First-principles data

FeCoPt2 [I4/mmm], neutral B in an interstitial position (B_{i}), 32 atoms per supercell / DFT (r2SCAN) / maximum displacement of a host atom from its unrelaxed position 0.150 Å
Hf3Co2CuAu2 [Ama2] / DFT (PBEsol) / D(E) averaged from about 0.4 eV below to about 0.4 eV above E_F 0.679 states/eV per atom / ΔH_mix relative to Hf3Co2Au3 (P-62m) and Hf3Co2Cu3 (P-62m) -7.245 meV per atom
CuCoNiO4 [Imma], neutral Ni on the Co site (Ni_{Co}), 28 atoms per supercell / HISS / net spin magnetisation per cell 1 Bohr magnetons / max. atomic spin moment m_s 0.878 Bohr magnetons
MgSn3O4, neutral Mg vacancy (V_{Mg}) in a sheet, 32 atoms per supercell / DFT-LDA / net spin magnetisation per cell 2 Bohr magnetons / max. atomic spin moment m_s 0.326 Bohr magnetons